## c-[C(CHCH)CHCHCHCH]* + O* → c-[C(CCH)CHCHCHCH]* + OH* on Mo(110)
r²SCAN+rVV10//rev-vdW-DF2 results
remark: the same calculation in rev-vdW-DF2 missed its lab check
E_act vs. separately adsorbed reactants: 1.78 eV

## surface step Ir(CH2CHCH2)3* + O* → Ir(CH2CHCH2)2(CH2CHCH)* + OH* on the (111) face of iridium
rev-vdW-DF2 results
remark: this method missed its lab check
E_act vs. separately adsorbed reactants: 0.85 eV

## surface step CH3C(C)C(CH2)(CH3)O* + O* → CH3C(C)C(CH)(CH3)O* + OH* on the (0001) face of ruthenium
RPBE//rev-vdW-DF2 results
E_act vs. separately adsorbed reactants: 1.65 eV

## the reaction H2* + F* → HF* + H* on Rh(111)
rev-vdW-DF2 results
remark: this method missed its lab check
E_act vs. separately adsorbed reactants: 0.19 eV

## reaction Co(acac)* + O* → Co* + CH3C(O)2CHC(CH3)O* on Co(0001), acac: acetylacetonate
r²SCAN+rVV10//rev-vdW-DF2 results
remark: the same calculation in rev-vdW-DF2 missed its lab check; only an estimate, as no saddle converged
E_act vs. separately adsorbed reactants: 1.25 eV

## the reaction ScHBr2* + H* → ScBr2* + H2* on Al/Sc-terminated Al3Sc(111)
r²SCAN+rVV10//rev-vdW-DF2 results
remark: the same calculation in rev-vdW-DF2 missed its lab check; the saddle is only one stage's, and another may be higher; DFT didn't follow the whole path
E_act vs. separately adsorbed reactants: 0.92 eV

## surface reaction Nb(CH3)3Cl2* + SiCl3* ⟶ Nb(CH3)3Cl* + SiCl4* on the Si-terminated NbSi2(10-12) slab
r²SCAN+rVV10//rev-vdW-DF2 results
remark: the same calculation in rev-vdW-DF2 missed its lab check; the surface itself rearranges; only an estimate, as no saddle converged
E_act vs. separately adsorbed reactants: 1.35 eV

## conversion of adsorbed MoCl5 and adsorbed SiI3 into adsorbed MoCl4 and adsorbed SiClI3 on Si-terminated tetragonal MoSi2(112)
RPBE//rev-vdW-DF2 results
remark: close to its periodic image, so may depend on the cell's size; a much lower path may exist; only an estimate, as no saddle converged; further bonds break past the saddle
E_act vs. separately adsorbed reactants: 1.80 eV

## the reaction Al(CH3)3Cl* + TaCl4* → Al(CH3)2Cl* + Ta(CH3)Cl4* on Al-terminated Al3Ta(110)
RPBE//rev-vdW-DF2 results
remark: the program warned about an electronic state
E_act vs. separately adsorbed reactants: 1.44 eV

## reaction Ti(N(CH3)2)2Cl* + AlH(CH3)2Cl* → TiH(N(CH3)2)2Cl* + Al(CH3)2Cl* on Al-terminated Al3Ti(110)
rev-vdW-DF2 results
remark: this method missed its lab check; only an estimate, as no saddle converged
E_act vs. separately adsorbed reactants: 0.40 eV

## reaction Ti(CH3)* + H* → Ti* + CH4* on Al-terminated γ-TiAl(110)
r²SCAN+rVV10//rev-vdW-DF2 results
remark: the same calculation in rev-vdW-DF2 missed its lab check; the energy of spin polarization is rev-vdW-DF2's; the saddle is only one stage's, and another may be higher; DFT didn't follow the whole path; the slab's lower magnetic state isn't used
E_act vs. separately adsorbed reactants: 0.93 eV

## conversion of surface-bound Me-amd and NH3 into surface-bound HMe-amd and NH2 on nickel (111), HMe-amd: N,N'-dimethylacetamidine, Me-amd: N,N'-dimethylacetamidinate
RPBE//rev-vdW-DF2 results
E_act vs. separately adsorbed reactants: 1.19 eV

## surface reaction AlH3Cl(ads) + WCl4(ads) → WHCl4(ads) + AlH2Cl(ads) on W(110)
optB88-vdW//rev-vdW-DF2 results
remark: the same calculation in rev-vdW-DF2 missed its lab check; only an estimate, as no saddle converged
E_act vs. separately adsorbed reactants: 0.77 eV

## RuHF4* + H* → RuF4* + H2* on Al-terminated RuAl(100)
r²SCAN+rVV10//rev-vdW-DF2 results
remark: the same calculation in rev-vdW-DF2 missed its lab check
E_act vs. separately adsorbed reactants: 1.65 eV

## the reaction Al(N(CH3)2)3* + RhF6* → Al(N(CH3)2)3F* + RhF5* on Al/Rh-terminated RhAl(110)
r²SCAN+rVV10//rev-vdW-DF2 results
remark: the same calculation in rev-vdW-DF2 missed its lab check; the path may rise further; a lower minimum lies just before the saddle; only an estimate, as no saddle converged; further bonds break past the saddle; the top lies below the separated reactants or products
E_act vs. separately adsorbed reactants: -1.41 eV

## the reaction Ti(N(CH3)2)2(NH2)(Cp)* + H* → Ti(N(CH3)2)(NH2)(Cp)* + HN(CH3)2* on N/Ti-terminated TiN(100)
optB88-vdW//rev-vdW-DF2 results
remark: the same calculation in rev-vdW-DF2 missed its lab check
E_act vs. separately adsorbed reactants: 1.17 eV